DFT results

free pair of neutral silicon and iridium atoms, lowest electronic state found, relative to the separate atoms by scalar-relativistic Hartree-Fock (remark: not checked against measurements) => interaction energy (0.6 Å apart) 848.8 eV, interaction energy (0.7 Å apart) 502.1 eV, interaction energy (0.8 Å apart) 308.8 eV
free pair of neutral manganese and platinum atoms, lowest electronic state found, relative to the separate atoms by scalar-relativistic ωB97M-V (remark: not checked against measurements) => interaction energy (0.3 Å apart) 10698.0 eV, interaction energy (0.35 Å apart) 7097.9 eV, interaction energy (0.4 Å apart) 4813.7 eV, interaction energy (0.45 Å apart) 3371.1 eV, interaction energy (0.5 Å apart) 2428.3 eV, interaction energy (0.6 Å apart) 1320.3 eV
Pd + Pd system (two neutral atoms in free space), lowest electronic state found, relative to the separate atoms by scalar-relativistic LDA (remark: not checked against measurements) => interaction energy (0.35 Å apart) 8344.7 eV, interaction energy (0.4 Å apart) 5714.8 eV, interaction energy (0.45 Å apart) 4081.1 eV, interaction energy (0.5 Å apart) 3014.5 eV, interaction energy (0.6 Å apart) 1716.7 eV, interaction energy (0.7 Å apart) 983.4 eV
free pair of neutral lithium and cadmium atoms, lowest electronic state found, relative to the separate atoms by scalar-relativistic MP2 (remark: not checked against measurements) => interaction energy (0.8 Å apart) 76.57 eV, interaction energy (0.9 Å apart) 49.19 eV, interaction energy (1 Å apart) 32.19 eV, interaction energy (1.1 Å apart) 21.65 eV, interaction energy (1.2 Å apart) 14.99 eV, interaction energy (1.3 Å apart) 10.64 eV
free pair of neutral rubidium and hafnium atoms, lowest electronic state found, relative to the separate atoms by scalar-relativistic r2SCAN (remark: not checked against measurements; lacks spin-orbit coupling, which matters here) => interaction energy (1.1 Å apart) 145.1 eV, interaction energy (1.2 Å apart) 96.27 eV, interaction energy (1.3 Å apart) 65.16 eV, interaction energy (1.4 Å apart) 44.49 eV, interaction energy (1.5 Å apart) 30.72 eV, interaction energy (1.6 Å apart) 21.16 eV
free pair of neutral krypton and ruthenium atoms, lowest electronic state found, relative to the separate atoms by scalar-relativistic CCSD(T) (remark: not checked against measurements) => interaction energy (1 Å apart) 190.2 eV, interaction energy (1.1 Å apart) 121.1 eV, interaction energy (1.2 Å apart) 77.66 eV, interaction energy (1.3 Å apart) 50.56 eV, interaction energy (1.4 Å apart) 33.28 eV, interaction energy (1.5 Å apart) 22.07 eV
free pair of neutral chromium and tantalum atoms, lowest electronic state found, relative to the separate atoms by scalar-relativistic MP2 (remark: not checked against measurements) => interaction energy (0.4 Å apart) 4374.5 eV, interaction energy (0.45 Å apart) 3035.2 eV, interaction energy (0.5 Å apart) 2161.9 eV, interaction energy (0.6 Å apart) 1163.8 eV, interaction energy (0.7 Å apart) 642.5 eV, interaction energy (0.8 Å apart) 355.9 eV
an isolated pair of neutral Br and Sr atoms, lowest electronic state found, relative to the separate atoms by scalar-relativistic MP2 (remark: not checked against measurements) => interaction energy (0.35 Å apart) 5739.2 eV, interaction energy (0.4 Å apart) 3972.5 eV, interaction energy (0.45 Å apart) 2858.4 eV, interaction energy (0.5 Å apart) 2134.7 eV, interaction energy (0.6 Å apart) 1153.2 eV, interaction energy (0.7 Å apart) 663.4 eV
free pair of neutral sodium and tellurium atoms, lowest electronic state found, relative to the separate atoms by scalar-relativistic PBE0 (remark: not checked against measurements) => interaction energy (2.2 Å apart) -0.710 eV, interaction energy (2.4 Å apart) -1.650 eV
free pair of neutral neon and tantalum atoms, lowest electronic state found, relative to the separate atoms by scalar-relativistic CCSD(T) (remark: not checked against measurements) => interaction energy (0.6 Å apart) 576.3 eV, interaction energy (0.7 Å apart) 325.0 eV
free pair of neutral barium and platinum atoms, lowest electronic state found, relative to the separate atoms by scalar-relativistic ωB97M-V (remark: not checked against measurements) => interaction energy (0.9 Å apart) 547.3 eV, interaction energy (1 Å apart) 340.0 eV, interaction energy (1.1 Å apart) 211.8 eV
B + B system (two neutral atoms in free space), lowest electronic state found, relative to the separate atoms by scalar-relativistic CCSD(T) (remark: not checked against measurements) => interaction energy (0.05 Å apart) 5359.0 eV, interaction energy (0.07 Å apart) 3456.7 eV, interaction energy (0.1 Å apart) 2109.5 eV, interaction energy (0.125 Å apart) 1518.4 eV, interaction energy (0.15 Å apart) 1141.1 eV, interaction energy (0.2 Å apart) 693.0 eV